DFT results

[r2SCAN+D3(BJ)] stibioclaudetite (SbAsO3), Zn-on-Sb substitution (ZnSb), 1 in 8: net spin moment of the cell = 1 μB, largest spin moment on one atom = 0.149 μB
[DFT-HSE06] CuRhSnSe4 [Imma], Ir substituting for Rh, 1 in 4: calculated widest gap near the Fermi level = 0.866 eV, calculated gap between filled and empty levels = 0.866 eV
[DFT-r2SCAN] TiMoGe4 [C2/m], Sc substituting for Ti, 1 in 6: substitution energy = 0.22 eV
[DFT-r2SCAN] (11-20)-oriented HgZn2Se2Te surface [P3m1, no. 156], 4.2 Å film: ionization energy = 5.77 eV